When LaRuSi (P4/nmm) is calculated with r2SCAN+rVV10, the theoretical E_g is 0.0 eV. When cesium hexafluoroplatinate(IV) (Cs₂PtF₆) (P3̄m1) is calculated with DFT-HSE06, the theoretical E_g is 5.0 eV.